Simulation summary

LiSrAlSb₂ (P2/m) by r2SCAN with the gap of HSE06, with independent particles -> extinction coefficient k of the film at 365 nm 2.09, n (film, λ = 365 nm) 3.79
titanium monoxide (P6₃/mmc) by r2SCAN+U with the gap of HSE06, with independent particles -> extinction coefficient k of the film at 365 nm 2.01, n (film, λ = 365 nm) 2.30
SrCa3Si4 (Pmm2) by r2SCAN, with independent particles -> extinction coefficient k of the film at 365 nm 2.30, n (film, λ = 365 nm) 2.94
ordered In₀.₅Al₀.₅Sb (I4̄2d) by r2SCAN with the gap of HSE06, with independent particles -> extinction coefficient k of the film at 365 nm 1.75, n (film, λ = 365 nm) 4.07
CaCu₂O₄ (I4₁/a) by r2SCAN with the gap of HSE06, with independent particles -> extinction coefficient k of the film at 365 nm 1.02, n (film, λ = 365 nm) 3.42
TiNb₂O₃ (P4/mmm) by r2SCAN+U, with independent particles -> extinction coefficient k of the film at 365 nm 2.19, n (film, λ = 365 nm) 1.97
4H-indium antimonide by r2SCAN with the gap of HSE06, with independent particles -> extinction coefficient k of the film at 365 nm 2.33, n (film, λ = 365 nm) 3.69
Sm3ThP4 (Cmmm) by r2SCAN, with independent particles -> extinction coefficient k of the film at 365 nm 1.60, n (film, λ = 365 nm) 2.97
TiMo3N4 (Fmm2) by r2SCAN, with independent particles -> extinction coefficient k of the film at 365 nm 2.25, n (film, λ = 365 nm) 3.99
dichromium nitride (P2₁/c) by r2SCAN, with independent particles -> extinction coefficient k of the film at 365 nm 2.76, n (film, λ = 365 nm) 2.73
Tc3H (R-3c) by r2SCAN, with independent particles -> extinction coefficient k of the film at 365 nm 4.62, n (film, λ = 365 nm) 3.72
LiIn₃AlGeSb₃ (Cm) by r2SCAN with the gap of HSE06, with independent particles -> extinction coefficient k of the film at 365 nm 2.38, n (film, λ = 365 nm) 4.11
SrOsRhP₂ (I4̄m2) by r2SCAN, with independent particles -> extinction coefficient k of the film at 365 nm 1.93, n (film, λ = 365 nm) 2.36
Ca3Mg2Al4Si4As2 (C2/m) by r2SCAN with the gap of HSE06, with independent particles -> extinction coefficient k of the film at 365 nm 2.60, n (film, λ = 365 nm) 4.04
TiWSi₄ (P6₄22) by r2SCAN, with independent particles -> extinction coefficient k of the film at 365 nm 2.52, n (film, λ = 365 nm) 3.87
Ni₂WTe₂ (Pnma) by r2SCAN, with independent particles -> extinction coefficient k of the film at 365 nm 2.45, n (film, λ = 365 nm) 2.62
Y3Ta3OsIr4PtSb6 (Pmm2) by r2SCAN with the gap of HSE06, with independent particles -> extinction coefficient k of the film at 365 nm 2.58, n (film, λ = 365 nm) 3.97
Co4RuBe20Al4Si (R3m) by r2SCAN with the gap of HSE06, with independent particles -> extinction coefficient k of the film at 365 nm 2.63, n (film, λ = 365 nm) 3.93
ReAlSi (P4/nmm) by r2SCAN with the gap of HSE06, with independent particles -> extinction coefficient k of the film at 365 nm 1.14, n (film, λ = 365 nm) 4.97
Ta₇WGe₈As₈ (P4mm) by r2SCAN, with independent particles -> extinction coefficient k of the film at 365 nm 2.59, n (film, λ = 365 nm) 4.08
ScTaIr₂BiSb (I4̄) by r2SCAN with the gap of HSE06, with independent particles -> extinction coefficient k of the film at 365 nm 2.86, n (film, λ = 365 nm) 4.21
Lu₂In₂Te₃Se (R3m) by r2SCAN with the gap of HSE06, with independent particles -> extinction coefficient k of the film at 365 nm 2.19, n (film, λ = 365 nm) 4.24
Sc₂Ni₂GeTe (I4̄2d) by r2SCAN with the gap of HSE06, with independent particles -> extinction coefficient k of the film at 365 nm 2.30, n (film, λ = 365 nm) 3.36
CaPtGa (Pnma) by r2SCAN, with independent particles -> extinction coefficient k of the film at 365 nm 2.47, n (film, λ = 365 nm) 1.89